First-principles data

1. double perovskite barium zinc tungstate: r2SCAN+U dimensionless Fröhlich parameter α (electrons) 3.66, large electron polaron binding energy 247.2 meV, phonon-renormalised electron mass (Fröhlich polaron) 3.923 m0, optical dielectric constant entering the Fröhlich polaron model 4.52, static relative permittivity ε_s entering the polaron model 31.9, ⟨ħω_LO⟩ 64 meV
2. β-gallium(II) sulfide: r2SCAN+rVV10 dimensionless Fröhlich parameter α (electrons) 0.65, large electron polaron binding energy 28.38 meV, phonon-renormalised electron mass (Fröhlich polaron) 0.659 m0, hole Fröhlich coupling constant α 0.75, large hole polaron binding energy 33.2 meV, Fröhlich polaron mass for holes 0.634 m0
3. S (sulphur) (space group R-3): r2SCAN+rVV10 dimensionless Fröhlich parameter α (electrons) 0.10, large electron polaron binding energy 3.2 meV, phonon-renormalised electron mass (Fröhlich polaron) 0.946 m0, hole Fröhlich coupling constant α 0.17, large hole polaron binding energy 5.52 meV, Fröhlich polaron mass for holes 2.321 m0
4. Ga2TeS2 (space group I41md): r2SCAN+rVV10 dimensionless Fröhlich parameter α (electrons) 0.67, large electron polaron binding energy 21.7 meV, phonon-renormalised electron mass (Fröhlich polaron) 0.453 m0, ⟨ħω_LO⟩ 32 meV, static relative permittivity ε_s entering the polaron model 8.6
5. Ag3AsS4 (silver thioarsenate) (space group Pmn21): r2SCAN+rVV10 dimensionless Fröhlich parameter α (electrons) 0.41, large electron polaron binding energy 9.4 meV, phonon-renormalised electron mass (Fröhlich polaron) 0.225 m0, large hole polaron binding energy 27.1 meV, ⟨ħω_LO⟩ 23 meV, static relative permittivity ε_s entering the polaron model 10.2
6. LiNbO3-type ZnSnO3 (space group R3c): r²SCAN dimensionless Fröhlich parameter α (electrons) 1.18, large electron polaron binding energy 75.1 meV, phonon-renormalised electron mass (Fröhlich polaron) 0.278 m0, hole Fröhlich coupling constant α 4.71, large hole polaron binding energy 315.1 meV, Fröhlich polaron mass for holes 13.091 m0
7. Pb2ZrTiO6 (space group P4mm): r²SCAN dimensionless Fröhlich parameter α (electrons) 3.32, large electron polaron binding energy 187.1 meV, hole Fröhlich coupling constant α 2.13, large hole polaron binding energy 118.5 meV, Fröhlich polaron mass for holes 0.924 m0, optical dielectric constant entering the Fröhlich polaron model 5.78
8. AlZn2AgSe4 (space group I-42m): r2SCAN+rVV10 dimensionless Fröhlich parameter α (electrons) 0.38, large electron polaron binding energy 11.9 meV, phonon-renormalised electron mass (Fröhlich polaron) 0.151 m0, hole Fröhlich coupling constant α 0.80, large hole polaron binding energy 25.16 meV, ⟨ħω_LO⟩ 31 meV
9. SnHfO4 (space group Cmmm): r²SCAN dimensionless Fröhlich parameter α (electrons) 1.47, large electron polaron binding energy 113.3 meV, phonon-renormalised electron mass (Fröhlich polaron) 0.479 m0, hole Fröhlich coupling constant α 3.25, large hole polaron binding energy 257.0 meV, Fröhlich polaron mass for holes 3.601 m0